DFT (LDA) run on (100)-oriented tetragonal zirconium(IV) oxide surface, film 7.2 angstroms in thickness finished: electron affinity χ = 3.10 eV [experimental value: ZrO2 (phase not stated): electron affinity 2.07 eV]
DFT-PBEsol run on (100)-oriented orthorhombic nickel monogermanide surface, film 5.3 angstroms in thickness finished: vacuum work function = 4.54 eV
DFT-r2SCAN run on SnGeSi (P3m1, no. 156), point defect Bi(Ge) (next to 1 Ge and 3 Sn), 1 in every 8 substituted finished: substitution energy E_sub = 1.20 eV
PBE+D3(BJ) run on Sb₃GaSe₂Te₄ (Cm, no. 8) finished: volume = 28.5 Å^3/atom
PBE0@PBE run on (010)-oriented stannous sulfide surface (Pnma, no. 62), film 8.0 angstroms in thickness finished: ionization potential = 5.85 eV [experimental value: SnS (Pnma): ionisation energy 4.71 eV (single crystal, 300 K, XPS)]
HSE06@PBE run on GeBrI (P3m1), sheet, 2 layers (remark: doubtful) finished: ionization potential = 6.05 eV
DFT-PBE run on (110)-oriented MoReS₂Te₂ surface (Imm2, no. 44), film 5.1 angstroms in thickness finished: average nearest-neighbour interatomic distance = 2.483 Å, slab thickness d between the centres of the outermost atoms = 3.936 Å, smallest interatomic separation = 2.320 Å
PET-OMat-S (machine-learned potential) run on In5P3As2 (Cm), Pb substituting for In (site 3 of 3), 1 in 15 finished: substitution energy E_sub = 1.06 eV
LDA+U run on (100)-oriented SbVO₄ surface (I-4m2, no. 119), film 3.9 angstroms in thickness finished: ionization potential = 6.86 eV
MS2 run on PbGeCTe (P3m1, no. 156), 2D sheet, 3 layers thick finished: D(E) averaged from about 0.2 eV below to about 0.2 eV above EF = 0.237 states/eV per atom
revPBE+D3(BJ) run on 2H-stannic sulfide, 2D sheet, 1 monolayer finished: electron effective mass = 0.38 mₑ
DFT-PBEsol run on TaNb₄N₅ (P-6m2, no. 187), neutral point defect V(N) (site 3 of 3), 40-site supercell, all Δμ = 0 relative to the elemental phases finished: formation enthalpy = 4.89 eV
DFT-r2SCAN run on BaCaH₄Ge₂O₈ (I-4, no. 82) (remark: doubtful) finished: harmonic mean of the directional hole effective masses = 3.850 mₑ
DFT-PBE run on (101)-oriented lanthanum oxytelluride surface (I4/mmm, no. 139), film 7.9 angstroms in thickness finished: electron affinity χ = 1.19 eV
DFT-PBE run on (10-10)-oriented VMoO₂ surface (P-3m1, no. 164), film 7.1 angstroms in thickness (remark: doubtful: the cells may differ in a second way, such as a distortion that only some of them made, so their differences needn't come from the stated change) finished: E_surf = 0.29 J/m^2
DFT-PBEsol run on (11-20)-oriented WMoB₄ surface (R3m, no. 160), film 9.0 angstroms in thickness finished: D(E) averaged from about 0.2 eV below to about 0.2 eV above EF = 0.410 states/eV per atom
HSE06@PBE run on (100)-oriented Ruddlesden-Popper Ba₂ZrS₄ surface, film 7.4 angstroms in thickness finished: electron affinity χ = 2.89 eV
rev-vdW-DF2 run on WMoTe₄ (P-6m2, no. 187), point defect Nb(W), 1 in every 4 substituted (remark: doubtful) finished: net magnetic moment of the simulation cell (spin only) = 0.289 μB, largest on-site spin moment = 0.040 μB
vdW-DF2 run on (110)-oriented lithium gallium diselenide surface (I-42d, no. 122), film 6.2 angstroms in thickness (remark: doubtful: it includes the strain energy of another functional's geometry) finished: E_surf = 0.47 J/m^2
MACE-MPA-0 (machine-learned potential) run on HfTiNbN₃ (I4mm, no. 107) finished: second-order elastic constant C44 = 74.07 GPa, Poisson's ratio νH in the Hill approximation = 0.321, polycrystalline P-wave velocity = 6.726 km s⁻¹, polycrystalline transverse sound velocity = 3.456 km s⁻¹, θD from elastic constants = 520.0 K
DFT-PBEsol run on rock-salt LuS (Fm-3m), (001) surface, 15.9 Å film finished: vacuum work function = 2.47 eV
DFT (LDA) run on WTiS₂Te₂ (P-6m2, no. 187), point defect Cl(Te), Cl doping level: 25% finished: D(E) averaged from about 0.4 eV below to about 0.4 eV above EF = 0.503 states/eV per atom, spin polarization ratio near the Fermi energy = -4.42 %, net magnetic moment of the simulation cell (spin only) = 0.929 μB, largest on-site spin moment = 0.631 μB
DFT-PBEsol run on Ge₃Si₃C₂ (P3m1, no. 156), point defect Ga(Si) (site 2 of 3), 1 in every 12 substituted finished: D(E) averaged from about 0.4 eV below to about 0.4 eV above EF = 0.207 states/eV per atom
DFT-r2SCAN run on orthorhombic MgSiN2 (Pna21), (010) surface, 9.7 Å film finished: ionization potential = 5.67 eV